crystal  space group  theory  remark  total magnetic moment per atom [μB/atom]
CdBeAl2Se5  P1  r2SCAN+rVV10  -  0.00
PbNbS2  P-3m1  r2SCAN meta-GGA  -  0.00
indium antimonate  P2/c  r2SCAN+rVV10  -  0.00
Ca2MgTeO6  P-1  r2SCAN meta-GGA  -  0.00
TiTa5S  P4/nmm  r2SCAN+rVV10  -  0.00
ErCu2P2  P-3m1  r2SCAN meta-GGA  4f moments left out  0.00
YBiV2O8  I-4m2  r2SCAN meta-GGA  -  0.00
SrLu4Rh5  P4/mmm  DFT (PBE)  -  0.00
Mn2TeI2  P-3m1  r2SCAN+rVV10  -  0.00
Pd2Pt3Ga  P6_3/mcm  DFT (PBEsol)  -  0.00
LuCoIr2B2  Cmmm  r2SCAN meta-GGA  -  0.00
Y2NiRu  Pm-3m  r2SCAN meta-GGA  -  0.01
BaPb3  Pm-3m  r2SCAN+rVV10  -  0.00
silver chromate  Pnma  r2SCAN+U  -  0.00
RbAcTiO4  P2_12_12_1  r2SCAN meta-GGA  -  0.00
GeNF  R-3m  r2SCAN+D4  -  0.00
Lu4C2PI  P-6m2  r2SCAN+rVV10  -  0.00
LaSiI  P-3m1  vdW-DF3-opt2  -  0.00
HfIrSi  Pnma  r2SCAN meta-GGA  -  0.00
ZnBeO2  I-42d  r2SCAN meta-GGA  -  0.00
tungsten dioxydiiodide  I4/mmm  rev-vdW-DF2  -  0.00
SmLu2Pd2  R-3  r2SCAN meta-GGA  4f moments left out  0.00
ScNbN2Br2  P2/c  r2SCAN+rVV10  -  0.00
diopside (CaMgSi2O6)  C2/c  r2SCAN meta-GGA  -  0.00
NaAsSeS  Cc  r2SCAN+rVV10  -  0.00
LiSc2Ru  Fm-3m  r2SCAN+rVV10  -  0.00
TbScNi2Sb2  P-4m2  r2SCAN meta-GGA  4f moments left out  0.00
Ir6In2Sn3B2  P-62m  DFT-LDA  -  0.00
Ca5Pt2As  I4/mcm  r2SCAN meta-GGA  -  0.00
LuCuGa3  Cmcm  r2SCAN meta-GGA  -  0.00
Zr2SiAs3  Pmc2_1  r2SCAN meta-GGA  -  0.00
FeOF  Pmmn  r2SCAN+rVV10  -  0.00